## bare W(110) surface, tetrakis(dimethylamido)hafnium adsorbed on a full inhibitor layer of dichlorodimethylsilane (bound by SiMe2Cl2 → SiC2H6* + 2 Cl*; 2.0 per nm²), less one molecule per cell,, 1.48 nm² supercell
transition-state theory on optB88-vdW//r2SCAN+rVV10 results
remark: not checked against measurements; with estimated vibrations
Arrhenius activation energy of molecular desorption (250 °C): 1.01 eV
log10 of the rate constant of molecular desorption in s⁻¹ (150 °C): 7.1
log10 of the rate constant of molecular desorption in s⁻¹ (250 °C): 9.4
log10 of the rate constant of molecular desorption in s⁻¹ (350 °C): 10.9

## amorphous HfO<sub>2</sub> surface with 6.7 F atoms per nm², MoOCl4 adsorbed, 1.19 nm² supercell
transition-state theory on HSE06-D3(BJ)//r2SCAN+rVV10 results
remark: not checked against measurements; one patch of a glass that a learned potential made; the slab has a lower form
Arrhenius activation energy of molecular desorption (250 °C): 1.67 eV
log10 of the rate constant of molecular desorption in s⁻¹ (150 °C): -2.3
log10 of the rate constant of molecular desorption in s⁻¹ (250 °C): 1.6
log10 of the rate constant of molecular desorption in s⁻¹ (350 °C): 4.1
log10 of the rate constant of molecular desorption in s⁻¹ (450 °C): 6.0